Calculated properties

## tetragonal NaFe4N4 (sodium iron nitride) (space group I4/m)
r2SCAN meta-GGA results
net spin moment: 0.00 μB per atom

## Nb2O5 (space group C2)
r2SCAN meta-GGA results
net spin moment: 0.00 μB per atom

## monoclinic CoIrO3 (cobalt iridium oxide) (space group C2/m)
r2SCAN+U results
net spin moment: 0.00 μB per atom

## orthorhombic NaCoC (sodium cobalt carbide) (space group Cmce)
r2SCAN meta-GGA results
net spin moment: 0.00 μB per atom